First-principles data

Ru(0001) surface step CH$_{3}$CH$_{2}$OH(a) → CH$_{3}$CH$_{2}$O(a) + H(a) (1.9 MeCp/nm² preadsorbed), 1.59 nm² of surface per periodic cell | harmonic transition-state theory on optB88-vdW//rev-vdW-DF2 (remark: the same calculation in rev-vdW-DF2 missed its lab check on clean surfaces' barriers; any barrier to entering the layer is left out) | log10 of the reactive uptake coefficient at 300 °C, excluding site blocking by the layer: -0.4
reaction MoCp2Cl2* → MoCp2Cl* + Cl* on Mo(110) precovered with 11.4 O per nm², 1.75 nm² of surface per periodic cell | harmonic transition-state theory on optB88-vdW//rev-vdW-DF2 (remark: the same calculation in rev-vdW-DF2 missed its lab check on clean surfaces' barriers; the layer has a lower arrangement that the search missed; the barrier may be far too high, as the path may not begin at the reactant's lowest pose; the layer rearranges into a higher form than its reference, and a lower one may exist; any barrier to entering the layer is left out; no saddle was found on the path; may be too fast, as any rise to the separated fragments isn't counted) | log10 of the reactive uptake coefficient at 300 °C, excluding site blocking by the layer: 0.0
reaction Rh(hfac)(CO)2* → Rh(CO)2* + hfac* on Rh(211) precovered with 5.6 Al per nm², 1.78 nm² cell, hfac: hexafluoroacetylacetonate | harmonic transition-state theory on r²SCAN+rVV10//rev-vdW-DF2 (remark: the same calculation in rev-vdW-DF2 missed its lab check on clean surfaces' barriers; the slab's lower magnetic state isn't used; may be too fast, as any rise to the separated fragments isn't counted; DFT didn't follow the whole path) | log10 of the reactive sticking probability at 300 °C: 0.0